Simulation summary

ordered Ge$_{0.25}$Si$_{0.75}$O$_{2}$ [P2/m], neutral Ge monovacancy, calculated in a cell of 48 atoms by r²SCAN (remark: doubtful: the moment doesn't fit the electron count, so bands are partly filled on this k-mesh) => net spin moment of the cell 3.754 μB, largest spin moment on one atom 0.376 μB
ordered Sn$_{0.75}$Ge$_{0.25}$O$_{2}$ [Immm], neutral Sn monovacancy (site 1 of 2), calculated in a cell of 24 atoms by PW91 => net spin moment of the cell 3.998 μB, largest spin moment on one atom 0.617 μB